Computed values

rock-salt BaS (space group Fm-3m) by GW (G0W0 from LDA) => calculated lowest direct bandgap 3.775 eV; vs measured: smallest direct gap = 3.94 eV (NaCl structure, 2 K, at X)
MnZnSe$_2$ (space group P-3m1) by DFT (PBE) => DOS within ~0.2 eV of E$_F$ 0.151 states/eV per atom, average v$_F$ 2.700 10⁵ m/s, spin polarization near the Fermi level 4.03 %, maximum local spin moment 4.272 μ_B
alpha-GaAsO4 (space group P3121) by PBE0@PBE => calculated electronic band gap 5.60 eV
TiVO4 (space group Pmc21) by DFT (PBEsol) => net magnetization 0.16 μB per atom